DD-RSH-CAM gives Au on the Al site (Au_Al) in GaAl₃P₄ in P4̄3m, #215 (alloy with an ordered atomic arrangement) a nearest-neighbor Au-P distance (charge state -2) of 2.44 Å and a Δr(Au) from the lattice site, q = -2 of 0.01 Å.